First-principles data

With HSE06-D3(BJ)//r²SCAN+rVV10 with a CCSD(T) cluster correction, we obtain for the etch step (*O)Si(OH)3 + H2O(g) + H2O(g) → *OH + H2O(g) + Si(OH)4(g) (H2O breaking the last Si-O back bond, with a second H2O as the proton's relay; once the site has reacted with 1 H2O) on α-quartz SiO2(0001) with 9.7 geminal silanols per nm² (1.44 nm² cell) (remark: r2SCAN+rVV10 missed its lab check on barriers; a higher saddle may lie on the way) an activation energy Ea with respect to the adsorbed reactant state of 2.43 eV, an E(TS) − E(separated reactants) of 1.35 eV and a reverse barrier height measured from the adsorbed product state of 2.23 eV.
Calculations on the reaction CH3O3S* + H2 → MeSO3H + H* at a full inhibitor layer of methanesulfonic acid (bound by MeSO3H + NH2* → CH3SO3* + NH3; 3.4 per nm²) on amorphous Si3N4 surface with 4.3 NH2 nm⁻² and 4.3 NH nm⁻² (lateral cell area: 1.16 nm²) with HSE06-D3(BJ)//r²SCAN+rVV10 (remark: r2SCAN+rVV10 missed its lab check on layers' densities and losses; its edge-sharing tetrahedra may be unusually reactive; one patch of a glass that a learned potential made; the slab has a lower form) yield a reaction barrier from the adsorbed state of 2.09 eV, an apparent barrier (transition state vs. separated reactants) of 2.01 eV, a ΔEr for forming the adsorbed products from the non-interacting reactants of 0.87 eV, an E(separated products) − E(separated reactants) of 1.61 eV and an energy of desorption of the volatile product of 0.75 eV.
With ωB97M-V//r²SCAN+rVV10, we obtain for the reaction SiH4(g) + NH2* → NH(SiH3)* + H2(g) (exchange with a surface group; the two bonds swap partners) at a surface Ga atom on otherwise hydrogen-covered GaN(0001) surface (H coverage of 3/4 monolayer, adjacent Ga-H group, surface supercell of 1.05 nm²) (remark: not checked against measurements; a higher saddle may lie on the way; the saddle covers only a later part of the step; the surface rearranged as it relaxed) an activation barrier from the start of the path of 1.46 eV, an apparent activation energy (TS relative to the separated reactants) of -0.29 eV and an activation energy of the reverse reaction starting from the adsorbed products of 0.55 eV.
Calculations on the etch step *Ga + *OH + HF(g) + HF(g) → *Ga-F + HF(g) + H2O(g) (HF turning OH into H2O, with a second HF as the proton's relay, with its F going to Ga) on a-InGaZnO4 surface, OH coverage 6.9 nm⁻² (lateral cell area of 1.16 nm²) with HSE06-D3(BJ)//r²SCAN+rVV10 (remark: not checked against measurements; a barrierless path may exist; a higher saddle may lie on the way; one patch of a glass that a learned potential made; the saddle covers only a later part of the step; the surface is metastable, as it has a lower form) yield an activation barrier relative to the initial state of 0.09 eV, an energy of the transition state relative to the isolated reactants of -1.60 eV and an overall energy barrier, desorption included (largest energy rise from any state to any later state) of 1.36 eV.
Calculations on the reaction C4H9S* + H2 → BuSH + H* at a full inhibitor layer of butanethiol (bound by BuSH + OH* → C4H9S* + H2O; 3.1 per nm²) on amorphous Ta2O5 surface bearing 4.7 OH groups per nm² (lateral cell area: 1.27 nm²) with optB88-vdW//r²SCAN+rVV10 (remark: r2SCAN+rVV10 missed its lab check on layers' densities and losses; one patch of a glass that a learned potential made; the slab has a lower form) yield a reaction barrier from the adsorbed state of 1.28 eV, an apparent barrier (transition state vs. separated reactants) of 1.20 eV, a ΔEr for forming the adsorbed products from the non-interacting reactants of 0.77 eV, an E(separated products) − E(separated reactants) of 1.72 eV and an energy of desorption of the volatile product of 0.95 eV.
With r²SCAN+rVV10, we obtain for the etch step (*Si)(*SiH)2SiF + HCl(g) → (*SiH)2SiClF + *SiH (HCl breaking the Si-Si back bond) on Si(110), with one H on each top Si atom (1.25 nm² cell) (remark: this method missed its lab check on barriers) an activation energy Ea with respect to the adsorbed reactant state of 2.08 eV, an E(TS) − E(separated reactants) of 1.85 eV and a reverse barrier of 2.48 eV.
Calculations on the etch step *Re + *Br → ReBr(g) (the Re is an adatom, and takes Br from the terrace) on Re(0001) with 1.0 Br per nm² on its terrace (1.05 nm² cell) with RPBE//r²SCAN+rVV10 (remark: not checked against measurements) yield an Ea of 0.44 eV and a reverse barrier from an intermediate of 0.11 eV.
Calculations on the reaction N-H* + HfCl4 → N-HfCl3* + HCl (first ligand exchange) on TiN(111), with a full layer of NH in the places of the next N (0.93 nm² cell) with RPBE//r²SCAN+rVV10 (remark: r2SCAN+rVV10 missed its lab check on barriers) yield an energy barrier measured from the adsorbed state of 0.40 eV, an apparent activation energy (TS relative to the separated reactants) of 0.80 eV, an activation energy of the reverse reaction starting from the adsorbed products of 0.79 eV and an overall activation energy, largest rise from any state to a later one, with desorption included of 0.80 eV.
Calculations on the reaction O-H* + Hf(MeCp)2Me2 → O-Hf(MeCp)2Me* + CH4 (Hf(MeCp)2Me2 = dimethylbis(methylcyclopentadienyl)hafnium) on amorphous Al2O3 surface bearing 7.2 OH groups per nm² (lateral cell area: 2.22 nm²) with ωB97M-V//r²SCAN+rVV10 (remark: r2SCAN+rVV10 missed its lab check on barriers; includes a surface proton's move; one patch of a glass that a learned potential made; the slab has a lower form) yield a reaction barrier from the adsorbed state of 0.43 eV.
Calculations on the ligand transfer O* + TiF4 → O-TiF3* + F*, which hands F to a top Hf atom (originally bonded to 6 O) on HfO2(-111) (monoclinic phase, bare surface) (lateral cell area of 1.31 nm²) with HSE06-D3(BJ)//r²SCAN+rVV10 (remark: not checked against measurements; a higher saddle may lie on the way; the barrier may be largely the molecule's release from another site) yield an energy barrier from the adsorbed state of 0.27 eV, an energy of the transition state relative to the isolated reactants of -2.70 eV, a reverse barrier of 0.10 eV and a maximum energy climb along the reaction path, from any state to a later one of 0.27 eV.
With rev-vdW-DF2//r²SCAN+rVV10, we obtain for the reaction [C6H5N]H* + Mo(NMe2)4 → [C6H5N]Mo(NMe2)3* + HNMe2 (Mo(NMe2)4 = tetrakis(dimethylamido)molybdenum) at a full inhibitor layer of aniline (bound by aniline → C6H6N* + ½ H2; 2.6 per nm²), less one molecule per cell, on pristine Mo(110) (lateral cell area: 1.54 nm²) (remark: not checked against measurements; an unconfirmed saddle; its electronic state is in doubt) a reaction barrier from the adsorbed state of 0.31 eV.
Calculations on the etch step (*Ge)(*GeH)2GeH + HBr(g) → (*Ge)(*GeH)GeHBr + *GeH2 (HBr breaking the Ge-Ge chain bond) on H-covered Ge(110) with one adatom bound to each topmost Ge (periodic slab with a lateral area of 1.36 nm²) with HSE06-D3(BJ)//r²SCAN+rVV10 (remark: r2SCAN+rVV10 missed its lab check on barriers) yield an activation energy Ea with respect to the adsorbed reactant state of 1.79 eV, an E(TS) − E(separated reactants) of 1.57 eV, a reverse barrier of 1.38 eV and a ΔE‡_overall (maximum of Ej − Ei with state j after state i) of 1.79 eV.
Calculations on the reaction GeH4(g) + H* → GeH3* + H2(g) (exchange with a surface group; the molecule's Ge atom gives one of its own H atoms to the leaving group, and takes the surface's) at a surface Si atom on Si(001)-(2×1):H with a single Ge atom directly beneath the reaction site (2.36 nm² slab cell) with ωB97M-V//r²SCAN+rVV10 (remark: not checked against measurements; a lower path may exist) yield an energy barrier measured from the adsorbed state of 2.26 eV, an apparent activation energy (TS relative to the separated reactants) of 1.99 eV, an activation energy of the reverse reaction starting from the adsorbed products of 2.32 eV and an overall activation energy, largest rise from any state to a later one, with desorption included of 2.26 eV.
Calculations on the reaction Si-N + HBr → Si-Br + H-N of one molecule with one Si-N bond in hydrogenated amorphous silicon carbonitride (SiCN:H) with 39% H (modelled as Si36N22C28H54) (at one 1.76 Å bond picked as typical, with the attacked Si bonded to 1 H, 1 N and 2 C, and the leaving N to 3 Si at angles of 106° and 117° to the bond) with r²SCAN+rVV10 (remark: barely checked against measurements; the glass is a bond-switching model; probably about 0.2 eV too low, to judge by coupled cluster on molecules; the highest of 2 saddles; next to no barrier is left with zero-point energy) yield an E_act with respect to the molecule's most favorable state next to the bond of 0.01 eV.
With rev-vdW-DF2//r²SCAN+rVV10, we obtain for the reaction MoOCl4 → MoCl4* + O* on bare Co(0001) (0.84 nm² cell) (remark: r2SCAN+rVV10 missed its lab check on barriers; other bonds change too; the adsorbed molecule has a nearly broken bond; the path was followed in a higher electronic state) a reaction barrier from the adsorbed state of 0.65 eV.
Calculations on the reaction NH3(g) + H* → NH2* + H2(g) (exchange with a surface group; the two bonds swap partners) at a surface Si atom on H-covered 4H-SiC(0001) (0.98 nm² slab cell) with ωB97M-V//r²SCAN+rVV10 (remark: not checked against measurements) yield an energy barrier measured from the adsorbed state of 1.60 eV, an apparent activation energy (TS relative to the separated reactants) of 1.49 eV, an activation energy of the reverse reaction starting from the adsorbed products of 2.07 eV and an overall activation energy, largest rise from any state to a later one, with desorption included of 1.60 eV.